DFT results

LaCu2GaGe in P4/nmm, tetragonal was studied in N12 (remark: doubtful: it includes the strain energy of another functional's geometry), where its ΔEf equals -0.59 eV/atom.

Within r2SCAN meta-GGA, Sc4TiIn5 in P4/mmm, tetragonal is found to have a ΔEf of -0.50 eV/atom.

Within r2SCAN meta-GGA, Ru2Pt3 in R-3m, rhombohedral is found to have a ΔEf of -0.01 eV/atom.

Sc2GaAlO6 in R-3, rhombohedral was studied in MS0, where its ΔEf equals -3.11 eV/atom.

CaS2O6 in R3 was studied in SevenNet-l3i5+D3(BJ) (machine-learned potential), where its ΔEf equals -1.79 eV/atom.

Within r2SCAN+D3(BJ)-ATM, NaYSSe in R3m is found to have a ΔEf of -2.12 eV/atom.

Within GGA-PBEsol, Pb6S2Se3Te in C2/m, monoclinic is found to have a ΔEf of -0.50 eV/atom.

Within DFT-LDA, Zr2Hf2S6TeSe in Cm (remark: doubtful: it includes the strain energy of another functional's geometry) is found to have a ΔEf of -1.67 eV/atom.

Sr3Y2Pt4 in C2/m, monoclinic was studied in r2SCAN meta-GGA, where its ΔEf equals -0.91 eV/atom.

HgN2 in C2/m was studied in GGA-PBEsol, where its ΔEf equals 0.11 eV/atom.

Within PET-OMat-S (machine-learned potential), Ni6Cu7Al in Amm2, orthorhombic is found to have a ΔEf of -0.04 eV/atom.

Within GGA-PBEsol, Ni2InSn2 in Pmmn, orthorhombic is found to have a ΔEf of -0.18 eV/atom.

Within r2SCAN+D3(BJ), HfSnPtSe6 in Cm, monoclinic is found to have a ΔEf of -0.78 eV/atom.

Within HSE06 hybrid DFT, Ti5Ru4Al in P4/mmm, tetragonal (remark: doubtful: it includes the strain energy of another functional's geometry) is found to have a ΔEf of -0.85 eV/atom.

Within MS-B86bl, Co5Pd2Ni in R3m (remark: doubtful: it includes the strain energy of another functional's geometry) is found to have a ΔEf of 0.06 eV/atom.

Within MACE-MPA-0 (machine-learned potential), Mg2Zn3CdSe4Te2 in Cm, monoclinic is found to have a ΔEf of -0.79 eV/atom.

MgCu3O4 in Cmmm, orthorhombic was studied in SevenNet-0 (machine-learned potential) (remark: doubtful: the cell's symmetry or starting geometry may have kept it from a lower structure), where its ΔEf equals -1.03 eV/atom.

Within r2SCAN meta-GGA, PtCuAl in F-43m is found to have a ΔEf of -0.47 eV/atom.

Within PET-MAD-S 1.6 (machine-learned potential), BaTiS4 in C2/c, monoclinic is found to have a ΔEf of -1.58 eV/atom.

AgGeSeS2 in C2/m was studied in DFT-LDA, where its ΔEf equals -0.22 eV/atom.

Within PET-OMat-S (machine-learned potential), V4W in R-3m is found to have a ΔEf of -0.04 eV/atom.

Within AM05, AgAuAl2 in P-1, triclinic (remark: doubtful: it includes the strain energy of another functional's geometry) is found to have a ΔEf of -0.22 eV/atom.

MgSn7O8 in Amm2, orthorhombic was studied in rMS-RPBEl (remark: doubtful: it includes the strain energy of another functional's geometry), where its ΔEf equals -1.25 eV/atom.

Within optPBE-vdW, MnAlSi in I4mm, tetragonal is found to have a ΔEf of -0.35 eV/atom.